Simulation summary

Calculations on the reaction HCl(g) → HCl(surface, split or whole) on Si0.5Ge0.5(100)-(2×1), with one H on each dimer atom, after adsorbing 2.4 HCl per nm² (1.23 nm² cell) with (RPA+rSE)@PBEsol//r2SCAN+rVV10 (remark: r2SCAN+rVV10 missed its lab check on metals; a rebuilt layer, which a real surface needn't reach; one random arrangement of the alloy) yield a mean energy of reaction for building up this coverage from zero of -0.90 eV. Calculations on off-center substitutional N at the Pt site in PtAl (#198) with r2SCAN + defect scattering theory (remark: not checked against measurements; only the initial slope, as a whole at.% may add far less; a host atom left its site as it relaxed) yield a residual resistivity increase per at.% of defects, dilute limit of 188 μΩ cm per at.%. With HSE06-D3(BJ)//r2SCAN+rVV10, we obtain for the reaction Al* + F* + Al(CH3)3(g) → Al(CH3)* + AlF(CH3)2(g) at a top Al atom (originally bonded to 4 F and 2 O) on amorphous AlOF (a-AlOF) (in a rebuilt form of the surface, 1.39 nm² cell) (remark: not checked against measurements; one site of one small amorphous model) a reaction energy ΔE for taking up the ligand of -0.03 eV. Calculations on N_Ge in diamond-cubic germanium (#227) (at the measured lattice, charge 0, spin 1/2, about C3v symmetry, nucleus: Ge with 4 Ge at 2.45 to 2.46 Å, 8.26 Å from the atom with the most spin, mean of 6 alike) with PBEsol on HSE06 geometries (remark: probably depends on the cell's size; sensitive to the k-mesh; rough, as it's sensitive to the k-mesh; the isotropic part lacks core polarization) yield an a_iso(⁷³Ge) of -9.62 MHz and a ⁷³Ge axial hyperfine parameter b (defined by A∥ = a + 2b) of -0.19 MHz.